Simulation summary

With DFT-LDA, we obtain for a 2D sheet of Bi4Sb2Te9 [C2/m] (thickness 1 layer) an electron affinity χ of 4.55 eV.
Calculations on Na4OBr2(001) [I4/mmm] (t_film = 14.5 Å) with GGA-PBE yield an electron affinity χ of 2.02 eV.
Calculations on InN(10-10) (t_film = 9.2 Å) with PBE+D3 yield an electron affinity χ of 4.66 eV. Measurements on InN (P63mc) find an electron affinity of 5.8 eV (approximate value).
With DFT-LDA, we obtain for the (010) surface of Ti2N2O [Cmc21] (6.0 Å film) an electron affinity χ of 2.90 eV.
Calculations on a 2D sheet of Sb2Se3 [Pnma] (2-layer) with DFT-LDA yield an electron affinity χ of 4.35 eV. Experiment gives Sb2Se3 (Pnma) an electron affinity of 4.15 eV.
With r2SCAN+D3(BJ), we obtain for a sheet of ThTe3 [P21/m] (1 layer) an electron affinity χ of 4.74 eV.
Calculations on a sheet of CdI2-type MgI2 [P-3m1] (1 layer) with PBE+D3(BJ) yield an electron affinity χ of 2.69 eV.
Calculations on rutile-type CaBr2(001) [P4_2/mnm] (t_film = 8.8 Å) with SCAN yield an electron affinity χ of 1.99 eV.